First-principles data

According to harmonic transition-state theory on r2SCAN+rVV10//rev-vdW-DF2, the reaction SiH$_{2}$N(CH$_{3}$)$_{2}$* → N(CH$_{3}$)$_{2}$* + SiH$_{2}$* on Si-terminated PtSi(011) (axes b < a < c) (remark: the same calculation in rev-vdW-DF2 missed its lab check on barriers) has a log10 of the forward rate constant in s⁻¹ (200 °C) of 7.1, a log10 of the forward rate constant in s⁻¹ (300 °C) of 8.2, a log10 of the forward rate constant in s⁻¹ (400 °C) of 9.0 and a log10 of the backward rate constant in s⁻¹ (300 °C, per site at unit coverages) of 6.8.
At the r2SCAN on HSE06 geometries level, an O-site vacancy next to Al replacing Ti ($\mathrm{V_{O}}$–$\mathrm{Al_{Ti}}$) in anatase TiO$_{2}$ (charge +2, spin 1/2, about C1 symmetry, nucleus: Al with 5 O at 1.77 to 1.86 Å, part of the defect, 5.69 Å from the atom with the most spin) (remark: the defect's images may have set the spin's place) shows a quadrupole coupling eQVzz/h of ²⁷Al of 6.97 MHz and a net spin on the atom (in its Voronoi cell) of 0.000 electrons.
According to B2GP-PLYP-D3(BJ)//ωB97X-D3(BJ), gaseous MnO⁻ (quintet, anion of: manganese monoxide) (remark: spin-contaminated) has an electronic energy of the septet relative to the quintet of -0.01 eV.
At the ωB97M-V//ωB97X-D3(BJ) level, the gas-phase reaction HfCpCl3 + SiF(OSiH3)3 → HfCl3F + Si(OSiH3)3(cyclo[CHCHCHCHCH]) (second reactant: a molecular model of a fluoride; surface modeled: silica) (remark: not checked against measurements) shows a reaction enthalpy at 298 K of 116.4 kJ/mol, a Gibbs energy of reaction at 100 °C and 1 bar of 117.3 kJ/mol, a Gibbs energy of reaction at 200 °C and 1 bar of 117.2 kJ/mol, a Gibbs energy of reaction at 300 °C and 1 bar of 117.1 kJ/mol and a Gibbs energy of reaction at 400 °C and 1 bar of 116.8 kJ/mol.